V_O + H near the Al2O3/GaN(0001) interface, 2.7 Å into the amorphous Al2O3 from interface 1, the Ga face, (0001), of GaN against Al2O3; hybrid DFT (HSE06) (remark: one site in one model; includes a wider rearrangement of the stack; a lower structure may be missing; not checked against measurements); hydrogen binding energy relative to the interstitial 5.1 Å inside amorphous Al2O3, with the Fermi level at the GaN conduction band minimum (positive if bound): 0.26 eV